First-principles data

At the r²SCAN with the RPA's correction level, a neutral vacancy on the S sublattice (V_{S}) in Pd6Ag2S [Fm-3m, #225] shows a RPA-corrected sulfur vacancy formation energy of 1.80 eV.